First-principles data

crystal  symmetry  method  result
orthorhombic Y2RuIrIn  Imm2  r2SCAN  4d orbital population per Y atom (occupied states) 2.0; Y 4d-band center vs. EF (occupied states) -2.37 eV; 4d orbital population per Ru atom (occupied states) 7.5; Ru 4d-band center vs. EF (occupied states) -2.04 eV; 5d orbital population per Ir atom (occupied states) 8.0; Ir 5d-band center vs. EF (occupied states) -2.78 eV
Sn3SbF9  Pbcm  r2SCAN  Vzz(Sb) -34.6 ×10²¹ V/m²; antimony electric field gradient (EFG) asymmetry parameter 0.01; magnitude of the Sb quadrupole coupling constant 455 MHz; highest nuclear quadrupole resonance frequency of antimony 136 MHz
Sr2NiIrGa4  Amm2  r2SCAN  Vzz(Ni) -2.35 ×10²¹ V/m²; nickel electric field gradient (EFG) asymmetry parameter 0.85; magnitude of the Ni quadrupole coupling constant 9.22 MHz; highest nuclear quadrupole resonance frequency of nickel 5.14 MHz
monoclinic Mg3Cu7Si4  C2/m  r2SCAN  volume 14 Å3/atom